With mBJ, we obtain for baddeleyite-type titanium dioxide (P2_1/c, monoclinic) a calculated energy band gap of 3.25 eV. When TiO2 (phase not stated) is measured, the band gap is 3.0 eV (298 K).